First-principles data

isolated Cu adatom on Cu(111) with 0.25 ML of Ag substituted into the surface layer
functional: r2SCAN+rVV10
remark: the added element's arrangement is assumed
distance to the nearest Cu atom (at the easiest hop's saddle): 2.21 Å
height above the clean surface's outermost atom (at the easiest hop's saddle): 1.56 Å
Bader charge (at the easiest hop's saddle): 0.09 e
magnitude of its Hirshfeld spin moment (at the easiest hop's saddle): 0.00 μB